Relaxed structures from a DFT study of interstitial H at the threading edge (a-type) dislocation in GaN (P63mc)

They can include metastable forms and reference structures, such as a clean host or a free molecule. Learned potentials proposed many of the starting structures, and made any amorphous part.

The defect in the dipole's cell (Ga340HN340, charge -2, net moment 1 μB), relaxed in r2SCAN:
681
Lattice="27.1075 0 -0.0001 1.6682 27.6389 -0.0003 0 0 10.3674" pbc="T T T"
Ga 19.422 0.139 -0.001
Ga 16.041 0.325 0.001
Ga 26.155 0.306 0.002
Ga 2.436 0.484 0.003
Ga 12.628 0.575 0.001
Ga 5.822 0.654 0.01
Ga 9.213 0.788 0.003
Ga 11.061 3.362 0.005
Ga 7.416 3.495 0.019
Ga 21.189 8.402 0
Ga 24.29 8.414 0
Ga 18.106 8.478 0
Ga 27.383 8.514 -0.001
Ga 19.686 11.233 -0.001
Ga 22.733 11.185 0
Ga 25.782 11.251 0
Ga 4.59 17.287 0.001
Ga 7.655 17.381 0.001
Ga 10.729 17.38 0.001
Ga 21.303 19.801 0.001
Ga 2.968 20.001 0.002
Ga 6.074 20.123 0.003
Ga 12.309 20.133 0.001
Ga 9.196 20.169 0.002
Ga 4.367 22.801 0.002
Ga 7.598 22.906 0.002
Ga 10.81 22.921 0.001
Ga 22.74 24.945 0
Ga 26.251 25.209 0.003
Ga 2.54 25.398 0.003
Ga 5.887 25.55 0.004
Ga 12.51 25.632 0
Ga 9.215 25.663 0.002
Ga 10.226 6.425 0.088
N 5.275 6.036 1.932
N 10.076 6.336 1.923
N 21.189 8.409 1.947
N 24.287 8.42 1.946
N 18.107 8.489 1.946
N 27.375 8.524 1.944
N 3.307 8.72 1.933
N 15.068 8.658 1.941
N 12.12 8.944 1.917
N 6.258 8.986 1.912
N 9.144 9.149 1.897
N 19.692 11.244 1.938
N 22.733 11.192 1.938
N 25.776 11.259 1.938
N 1.681 11.44 1.937
N 16.686 11.41 1.939
N 13.717 11.645 1.933
N 4.66 11.682 1.931
N 10.719 11.839 1.923
N 7.658 11.869 1.916
N 21.219 13.984 1.927
N 24.242 13.987 1.927
N 18.23 14.158 1.933
N 27.239 14.16 1.934
N 3.112 14.401 1.937
N 15.255 14.379 1.936
N 6.127 14.58 1.933
N 9.194 14.632 1.933
N 12.251 14.56 1.935
N 22.729 16.693 1.9
N 19.768 16.888 1.921
N 25.705 16.856 1.923
N 1.56 17.126 1.938
N 16.796 17.122 1.932
N 4.585 17.305 1.941
N 13.787 17.3 1.939
N 7.652 17.395 1.941
N 10.731 17.394 1.941
N 24.155 19.498 1.885
N 21.364 19.667 1.945
N 18.407 19.845 1.916
N 27.046 19.838 1.933
N 2.979 20.013 1.943
N 15.389 20.029 1.939
N 6.076 20.13 1.947
N 12.307 20.141 1.946
N 9.195 20.175 1.948
N 20.439 22.434 1.932
N 24.992 22.441 1.944
N 17.233 22.669 1.947
N 19.427 0.123 1.97
N 22.758 0.11 1.969
N 16.036 0.308 1.966
N 26.154 0.273 1.964
N 2.436 0.449 1.963
N 12.628 0.542 1.966
N 5.831 0.643 1.973
N 9.214 0.766 1.976
N 17.828 2.92 1.963
N 21.111 2.855 1.962
N 24.394 2.886 1.962
N 0.624 3.02 1.961
N 14.483 3.09 1.964
N 3.993 3.193 1.962
N 11.065 3.329 1.973
N 7.45 3.481 1.98
N 19.551 5.642 1.955
N 22.745 5.618 1.955
N 16.357 5.747 1.955
N 25.953 5.677 1.954
N 2.074 5.819 1.953
N 13.159 5.938 1.954
N 28.248 22.647 1.95
N 4.368 22.793 1.954
N 14.016 22.839 1.953
N 7.596 22.898 1.956
N 10.808 22.915 1.956
N 22.754 24.934 1.983
N 19.267 25.168 1.966
N 26.254 25.172 1.968
N 2.543 25.368 1.961
N 15.855 25.423 1.961
N 5.89 25.532 1.963
N 9.21 25.646 1.965
N 12.508 25.613 1.964
H 21.072 21.669 2.212
Ga 22.666 18.493 2.531
Ga 19.855 18.747 2.532
Ga 18.763 21.637 2.549
Ga 19.457 1.981 2.592
Ga 22.754 1.968 2.592
Ga 16.114 2.146 2.591
Ga 26.097 2.108 2.593
Ga 2.357 2.28 2.595
Ga 12.714 2.379 2.595
Ga 5.77 2.501 2.605
Ga 9.221 2.657 2.598
Ga 21.14 4.702 2.593
Ga 24.365 4.732 2.592
Ga 17.921 4.767 2.591
Ga 0.509 4.855 2.592
Ga 14.685 4.926 2.587
Ga 3.768 5.021 2.597
Ga 11.398 5.165 2.581
Ga 19.622 7.484 2.594
Ga 22.742 7.46 2.594
Ga 25.867 7.516 2.593
Ga 1.865 7.648 2.592
Ga 16.526 7.589 2.593
Ga 4.899 7.837 2.581
Ga 13.474 7.772 2.586
Ga 7.769 8.016 2.644
Ga 10.543 8.065 2.567
Ga 21.199 10.244 2.592
Ga 18.142 10.328 2.591
Ga 24.274 10.253 2.592
Ga 27.336 10.357 2.591
Ga 3.251 10.545 2.588
Ga 15.125 10.501 2.588
Ga 6.223 10.781 2.583
Ga 12.153 10.752 2.585
Ga 9.172 10.92 2.576
Ga 22.73 13.017 2.586
Ga 19.681 13.074 2.586
Ga 25.783 13.083 2.588
Ga 1.689 13.268 2.59
Ga 16.681 13.251 2.587
Ga 4.671 13.499 2.588
Ga 13.703 13.472 2.589
Ga 10.703 13.644 2.588
Ga 7.673 13.662 2.588
Ga 21.2 15.802 2.574
Ga 24.246 15.799 2.578
Ga 18.224 15.998 2.575
Ga 27.254 15.982 2.588
Ga 3.122 16.229 2.59
Ga 15.247 16.215 2.587
Ga 6.141 16.395 2.592
Ga 9.192 16.447 2.592
Ga 12.238 16.383 2.591
Ga 25.682 18.657 2.586
Ga 1.511 18.958 2.59
Ga 16.859 18.958 2.58
Ga 4.557 19.132 2.592
Ga 13.823 19.132 2.589
Ga 7.647 19.221 2.593
Ga 10.745 19.221 2.592
Ga 26.727 21.642 2.587
Ga 2.8 21.833 2.59
Ga 15.582 21.854 2.578
Ga 6.008 21.959 2.591
Ga 9.206 22.007 2.591
Ga 12.394 21.973 2.589
Ga 20.918 24.184 2.578
Ga 24.59 24.233 2.597
Ga 17.487 24.475 2.583
Ga 28.014 24.458 2.591
Ga 4.258 24.619 2.591
Ga 7.574 24.736 2.592
Ga 14.137 24.671 2.587
Ga 10.85 24.755 2.59
Ga 22.753 26.829 2.59
Ga 19.353 27.005 2.582
Ga 26.167 27.004 2.594
Ga 2.456 27.193 2.595
Ga 15.944 27.251 2.592
Ga 5.842 27.37 2.596
Ga 9.211 27.501 2.594
Ga 12.544 27.466 2.591
Ga 7.042 5.348 2.655
Ga 23.8 21.147 2.682
N 21.141 4.71 4.548
N 24.364 4.743 4.547
N 17.922 4.776 4.547
N 0.501 4.867 4.545
N 14.687 4.936 4.543
N 3.754 5.034 4.548
N 6.975 5.185 4.524
N 11.407 5.172 4.54
N 19.624 7.476 4.539
N 22.742 7.454 4.54
N 25.865 7.511 4.538
N 1.856 7.641 4.531
N 16.534 7.575 4.535
N 4.888 7.813 4.514
N 13.496 7.755 4.526
N 7.811 8.055 4.521
N 10.592 8.088 4.482
N 21.196 10.227 4.533
N 24.277 10.239 4.533
N 18.134 10.306 4.532
N 27.342 10.34 4.531
N 3.255 10.526 4.526
N 15.118 10.476 4.53
N 12.156 10.742 4.517
N 6.221 10.786 4.511
N 9.196 10.958 4.492
N 19.667 13.045 4.524
N 22.732 12.994 4.524
N 25.798 13.061 4.525
N 1.702 13.25 4.529
N 16.66 13.219 4.527
N 4.681 13.489 4.524
N 13.689 13.453 4.527
N 10.704 13.645 4.519
N 7.678 13.659 4.518
N 21.191 15.76 4.509
N 24.27 15.763 4.509
N 18.187 15.95 4.515
N 27.264 15.969 4.525
N 3.132 16.214 4.53
N 15.228 16.193 4.528
N 6.147 16.386 4.53
N 9.191 16.44 4.53
N 12.229 16.372 4.529
N 22.729 18.412 4.457
N 19.766 18.646 4.475
N 25.659 18.663 4.511
N 1.503 18.943 4.532
N 16.848 18.94 4.524
N 4.556 19.123 4.537
N 13.818 19.119 4.534
N 7.647 19.215 4.538
N 10.743 19.214 4.538
N 23.554 21.271 4.513
N 18.816 21.632 4.517
N 26.681 21.649 4.542
N 2.786 21.834 4.546
N 15.595 21.852 4.539
N 6.005 21.962 4.547
N 9.208 22.009 4.547
N 12.399 21.973 4.546
N 20.943 24.235 4.55
N 19.456 2.006 4.557
N 22.757 1.99 4.556
N 26.093 2.133 4.552
N 16.114 2.18 4.553
N 2.343 2.302 4.553
N 12.716 2.414 4.56
N 5.734 2.461 4.564
N 9.233 2.668 4.575
N 24.581 24.274 4.563
N 17.497 24.502 4.553
N 28.003 24.478 4.554
N 4.25 24.631 4.553
N 7.574 24.747 4.555
N 14.14 24.687 4.553
N 10.853 24.764 4.553
N 22.753 26.862 4.566
N 26.166 27.038 4.557
N 19.353 27.058 4.552
N 2.449 27.22 4.555
N 15.945 27.285 4.557
N 5.829 27.375 4.557
N 9.215 27.51 4.562
N 12.546 27.485 4.561
Ga 5.382 6.022 5.138
Ga 6.303 8.937 5.135
Ga 9.15 9.162 5.129
Ga 22.761 0.138 5.184
Ga 19.424 0.154 5.185
Ga 16.03 0.348 5.187
Ga 26.154 0.304 5.186
Ga 2.435 0.481 5.186
Ga 5.819 0.648 5.181
Ga 12.624 0.577 5.185
Ga 9.213 0.786 5.183
Ga 17.826 2.94 5.182
Ga 21.113 2.87 5.183
Ga 24.398 2.906 5.182
Ga 0.626 3.046 5.18
Ga 14.479 3.116 5.182
Ga 3.997 3.225 5.173
Ga 11.05 3.365 5.186
Ga 7.405 3.485 5.164
Ga 19.551 5.644 5.182
Ga 22.748 5.622 5.182
Ga 25.96 5.683 5.18
Ga 2.092 5.823 5.171
Ga 16.352 5.75 5.179
Ga 13.154 5.949 5.177
Ga 21.189 8.4 5.184
Ga 24.292 8.412 5.184
Ga 18.105 8.477 5.184
Ga 27.387 8.511 5.182
Ga 15.067 8.639 5.181
Ga 3.333 8.689 5.175
Ga 12.127 8.931 5.178
Ga 19.684 11.228 5.183
Ga 22.734 11.179 5.183
Ga 25.786 11.243 5.184
Ga 1.696 11.417 5.18
Ga 16.674 11.388 5.181
Ga 13.707 11.625 5.179
Ga 4.674 11.657 5.17
Ga 7.665 11.846 5.167
Ga 10.72 11.835 5.172
Ga 21.211 13.963 5.18
Ga 24.25 13.967 5.182
Ga 18.213 14.13 5.18
Ga 27.25 14.145 5.181
Ga 3.126 14.379 5.18
Ga 15.242 14.359 5.18
Ga 12.244 14.548 5.18
Ga 6.137 14.561 5.179
Ga 9.193 14.617 5.178
Ga 22.734 16.656 5.18
Ga 19.741 16.828 5.176
Ga 25.698 16.855 5.176
Ga 1.564 17.107 5.182
Ga 16.79 17.103 5.178
Ga 4.59 17.288 5.184
Ga 13.783 17.285 5.183
Ga 7.655 17.382 5.184
Ga 10.73 17.381 5.184
Ga 24.078 19.545 5.152
Ga 18.439 19.812 5.186
Ga 27.015 19.823 5.181
Ga 2.965 20.001 5.186
Ga 15.402 20.014 5.184
Ga 6.073 20.123 5.187
Ga 12.314 20.132 5.186
Ga 9.198 20.169 5.186
Ga 24.915 22.432 5.158
Ga 28.218 22.648 5.178
Ga 17.256 22.667 5.188
Ga 4.358 22.799 5.184
Ga 14.033 22.841 5.183
Ga 7.597 22.904 5.185
Ga 10.816 22.919 5.185
Ga 22.761 24.981 5.2
Ga 19.247 25.24 5.206
Ga 26.246 25.203 5.189
Ga 2.535 25.394 5.187
Ga 15.859 25.446 5.187
Ga 5.885 25.546 5.186
Ga 12.511 25.629 5.184
Ga 9.216 25.66 5.185
Ga 10.139 6.432 5.263
Ga 21.316 19.285 5.291
Ga 20.333 22.563 5.299
N 26.155 0.275 7.148
N 2.436 0.448 7.147
N 12.625 0.545 7.15
N 5.823 0.611 7.149
N 17.826 2.924 7.147
N 21.111 2.858 7.146
N 24.395 2.888 7.146
N 0.625 3.022 7.144
N 14.475 3.096 7.148
N 3.996 3.192 7.145
N 7.433 3.407 7.144
N 19.549 5.643 7.139
N 22.746 5.619 7.139
N 16.348 5.749 7.139
N 25.959 5.678 7.139
N 2.089 5.822 7.134
N 13.133 5.944 7.136
N 5.341 6.037 7.116
N 9.984 6.336 7.116
N 21.189 8.409 7.131
N 24.289 8.42 7.13
N 18.106 8.489 7.13
N 27.38 8.524 7.127
N 3.321 8.712 7.118
N 15.065 8.657 7.125
N 12.116 8.939 7.105
N 6.236 9.017 7.071
N 9.2 9.217 7.052
N 19.693 11.244 7.122
N 22.733 11.192 7.122
N 25.776 11.259 7.122
N 1.68 11.438 7.12
N 16.686 11.408 7.123
N 13.719 11.643 7.116
N 4.645 11.695 7.108
N 7.66 11.88 7.101
N 10.738 11.862 7.102
N 21.219 13.983 7.11
N 24.242 13.988 7.113
N 18.228 14.153 7.117
N 27.237 14.162 7.117
N 3.106 14.406 7.119
N 15.256 14.379 7.119
N 6.124 14.584 7.116
N 9.196 14.637 7.116
N 12.257 14.569 7.118
N 22.73 16.698 7.097
N 19.757 16.875 7.104
N 25.698 16.862 7.105
N 1.556 17.128 7.122
N 16.795 17.12 7.116
N 4.582 17.306 7.124
N 13.788 17.302 7.123
N 7.651 17.396 7.125
N 10.732 17.396 7.125
N 24.132 19.514 7.062
N 21.327 19.579 7.079
N 18.409 19.842 7.105
N 27.039 19.841 7.119
N 2.974 20.012 7.126
N 15.387 20.03 7.122
N 6.074 20.129 7.131
N 12.307 20.141 7.129
N 9.195 20.175 7.131
N 20.42 22.472 7.113
N 24.995 22.453 7.106
N 28.246 22.648 7.129
N 17.238 22.661 7.125
N 4.366 22.79 7.136
N 14.018 22.837 7.135
N 7.595 22.895 7.139
N 10.809 22.914 7.138
N 2.543 25.368 7.144
N 15.853 25.424 7.145
N 5.887 25.522 7.145
N 9.211 25.639 7.148
N 12.508 25.61 7.147
N 19.426 0.131 7.154
N 22.759 0.114 7.154
N 16.029 0.323 7.151
N 9.214 0.756 7.159
N 11.053 3.331 7.155
N 22.763 24.943 7.171
N 19.25 25.21 7.162
N 26.257 25.176 7.151
Ga 11.359 5.176 7.747
Ga 10.534 8.056 7.742
Ga 19.457 1.985 7.777
Ga 22.755 1.97 7.777
Ga 26.098 2.109 7.777
Ga 16.108 2.155 7.778
Ga 2.354 2.278 7.779
Ga 5.739 2.436 7.793
Ga 12.709 2.383 7.779
Ga 9.23 2.636 7.788
Ga 21.14 4.704 7.777
Ga 24.367 4.734 7.776
Ga 17.917 4.769 7.775
Ga 0.515 4.856 7.776
Ga 14.67 4.932 7.768
Ga 3.769 5.022 7.777
Ga 19.621 7.485 7.778
Ga 22.743 7.46 7.778
Ga 25.87 7.517 7.778
Ga 16.524 7.59 7.777
Ga 1.87 7.651 7.777
Ga 4.914 7.841 7.776
Ga 13.471 7.772 7.772
Ga 21.199 10.244 7.776
Ga 18.142 10.328 7.776
Ga 24.273 10.253 7.776
Ga 27.335 10.357 7.776
Ga 3.248 10.544 7.771
Ga 15.126 10.5 7.773
Ga 6.202 10.827 7.768
Ga 12.156 10.751 7.767
Ga 9.198 10.977 7.77
Ga 22.73 13.017 7.772
Ga 19.681 13.074 7.773
Ga 25.782 13.084 7.775
Ga 16.68 13.248 7.773
Ga 1.686 13.269 7.773
Ga 4.665 13.511 7.773
Ga 13.703 13.472 7.772
Ga 7.672 13.675 7.772
Ga 10.711 13.661 7.775
Ga 21.197 15.801 7.765
Ga 24.246 15.8 7.774
Ga 18.218 15.991 7.773
Ga 27.249 15.986 7.771
Ga 3.118 16.233 7.775
Ga 15.246 16.215 7.772
Ga 6.138 16.399 7.776
Ga 12.24 16.388 7.776
Ga 9.192 16.452 7.776
Ga 22.675 18.5 7.777
Ga 19.819 18.729 7.785
Ga 25.667 18.666 7.767
Ga 1.505 18.959 7.775
Ga 16.854 18.961 7.769
Ga 4.554 19.132 7.776
Ga 13.823 19.134 7.775
Ga 7.646 19.222 7.776
Ga 10.745 19.222 7.776
Ga 18.817 21.637 7.767
Ga 26.725 21.648 7.772
Ga 2.798 21.832 7.771
Ga 15.589 21.855 7.768
Ga 6.007 21.958 7.774
Ga 9.206 22.007 7.774
Ga 12.395 21.973 7.772
Ga 20.92 24.153 7.803
Ga 24.593 24.237 7.784
Ga 17.492 24.47 7.769
Ga 28.014 24.458 7.775
Ga 4.256 24.614 7.775
Ga 7.573 24.732 7.775
Ga 14.138 24.669 7.772
Ga 10.851 24.752 7.774
Ga 22.751 26.831 7.779
Ga 19.348 27.023 7.787
Ga 26.167 27.007 7.777
Ga 2.455 27.192 7.778
Ga 15.943 27.252 7.776
Ga 5.833 27.353 7.781
Ga 9.213 27.49 7.778
Ga 12.546 27.461 7.775
Ga 6.872 5.103 7.876
Ga 7.779 8.352 7.88
Ga 23.811 21.175 7.868
N 19.456 1.997 9.741
N 22.756 1.986 9.74
N 26.094 2.135 9.736
N 16.119 2.167 9.74
N 2.343 2.304 9.737
N 12.721 2.41 9.743
N 21.141 4.708 9.732
N 24.363 4.742 9.731
N 17.925 4.772 9.73
N 0.5 4.868 9.727
N 14.698 4.929 9.724
N 3.751 5.035 9.721
N 6.961 5.194 9.701
N 11.436 5.159 9.705
N 19.624 7.476 9.723
N 22.741 7.455 9.723
N 25.863 7.512 9.721
N 1.853 7.642 9.715
N 16.535 7.575 9.719
N 4.883 7.818 9.698
N 13.495 7.753 9.711
N 7.785 8.074 9.673
N 10.585 8.087 9.658
N 21.196 10.229 9.717
N 24.275 10.241 9.717
N 18.135 10.308 9.717
N 27.338 10.344 9.716
N 3.253 10.529 9.708
N 15.119 10.477 9.714
N 12.154 10.742 9.698
N 6.216 10.785 9.695
N 9.193 10.939 9.686
N 22.729 13 9.709
N 19.67 13.051 9.709
N 25.788 13.072 9.711
N 1.7 13.25 9.711
N 16.665 13.222 9.713
N 4.68 13.488 9.709
N 13.688 13.451 9.71
N 10.702 13.639 9.705
N 7.678 13.655 9.702
N 21.188 15.775 9.692
N 24.241 15.796 9.701
N 18.203 15.962 9.708
N 27.261 15.966 9.707
N 3.131 16.213 9.715
N 15.228 16.189 9.712
N 6.147 16.384 9.714
N 9.191 16.438 9.714
N 12.228 16.369 9.714
N 22.646 18.516 9.685
N 19.791 18.68 9.7
N 25.667 18.652 9.69
N 1.508 18.942 9.716
N 16.826 18.931 9.707
N 4.558 19.122 9.721
N 13.809 19.117 9.719
N 7.647 19.214 9.722
N 10.739 19.212 9.722
N 23.715 21.266 9.687
N 18.702 21.644 9.704
N 26.733 21.655 9.727
N 2.804 21.835 9.728
N 15.558 21.857 9.726
N 6.01 21.962 9.73
N 9.205 22.009 9.73
N 12.386 21.974 9.729
N 17.488 24.506 9.737
N 28.012 24.483 9.739
N 4.254 24.634 9.737
N 7.575 24.749 9.738
N 14.135 24.691 9.738
N 10.851 24.766 9.737
N 26.169 27.043 9.74
N 2.451 27.223 9.738
N 15.945 27.285 9.74
N 5.831 27.378 9.742
N 9.215 27.514 9.746
N 12.545 27.488 9.745
N 5.738 2.466 9.752
N 9.237 2.674 9.76
N 20.952 24.138 9.764
N 24.597 24.276 9.75
N 22.752 26.847 9.753
N 19.361 27.02 9.752
Ga 5.356 6.032 10.349
Ga 22.696 16.742 10.348
Ga 24.091 19.538 10.338
Ga 18.422 19.827 10.339
Ga 20.603 22.154 10.27
Ga 22.757 0.13 10.366
Ga 17.828 2.934 10.365
Ga 21.112 2.866 10.366
Ga 24.397 2.905 10.365
Ga 0.625 3.047 10.365
Ga 14.486 3.108 10.365
Ga 3.995 3.228 10.363
Ga 19.552 5.643 10.365
Ga 22.747 5.622 10.366
Ga 16.359 5.748 10.362
Ga 25.958 5.683 10.364
Ga 2.088 5.824 10.36
Ga 13.175 5.942 10.361
Ga 15.068 8.64 10.366
Ga 3.325 8.693 10.361
Ga 6.282 8.941 10.36
Ga 12.126 8.933 10.358
Ga 9.149 9.139 10.356
Ga 1.694 11.418 10.365
Ga 16.676 11.39 10.365
Ga 13.706 11.624 10.363
Ga 4.671 11.658 10.363
Ga 7.664 11.842 10.356
Ga 10.716 11.828 10.363
Ga 21.212 13.982 10.362
Ga 24.237 13.991 10.364
Ga 18.219 14.143 10.362
Ga 27.248 14.145 10.365
Ga 3.124 14.379 10.365
Ga 15.242 14.358 10.363
Ga 12.243 14.545 10.366
Ga 6.137 14.559 10.365
Ga 9.192 14.615 10.364
Ga 19.765 16.892 10.354
Ga 25.695 16.853 10.36
Ga 1.562 17.106 10.365
Ga 16.793 17.102 10.359
Ga 13.783 17.283 10.366
Ga 27.018 19.823 10.36
Ga 15.394 20.018 10.364
Ga 24.985 22.444 10.352
Ga 17.242 22.67 10.352
Ga 28.246 22.654 10.364
Ga 14.018 22.844 10.365
Ga 19.291 25.146 10.362
Ga 15.863 25.446 10.365
